With r2SCAN with HSE06 band edges, we obtain for S vacancy in Ca5SeS4 (space group C2/m) (site 4i at 0.4 0 0.1) (remark: further charges may be stable) a 300 K emission peak width (FWHM) for capture of a CBM electron by the +2 charge state of 0.41 eV.

Calculations on a substitutional iron impurity at the copper site (Fe_Cu) in CuGeLa₃S₇ (space group P6₃, No. 173) with r2SCAN with HSE06 band edges yield an emission FWHM at 300 K for hole capture in charge state 0 of 0.35 eV.

Calculations on a substitutional tungsten impurity at the arsenic site (W_As) in As₂O₆Sr (space group P-31m, No. 162) with r2SCAN with HSE06 band edges (remark: further charges may be stable) yield an emission FWHM at 300 K for hole capture in charge state 0 of 0.69 eV.

With r2SCAN with HSE06 band edges, we obtain for N on O's site in Sr2GaTaO6 (space group I4/m) (site 4e at 0 0 0.25) (remark: further charges may be stable) a 300 K emission peak width (FWHM) for capture of a CBM electron by the 0 charge state of 0.72 eV.